DFT results

Within RPBE//r²SCAN+rVV10, the etch step (*O)3SiF + F(g) → (*O)2SiF2 + *O• (F• breaking the Si-O back bond, from the Si side) on low-cristobalite SiO2(101) with 4.9 F per nm² (1.63 nm² cell) (remark: not checked against measurements) is found to have an adsorption energy before reaction (negative if bound) of -0.20 eV and a reaction energy with the separated reactants as the zero of energy of -0.90 eV.